{"formula": "orthorhombic Pca2₁ Hf0.5Zr0.5O2", "case": "(011)-oriented film at -2% biaxial strain, single Hf16Zr16O64 special quasirandom structure", "xc": "r2SCAN+rVV10", "mean Bader charge of Hf [e]": 2.73, "mean Bader charge of Zr [e]": 2.69, "mean Bader charge of O [e]": -1.35}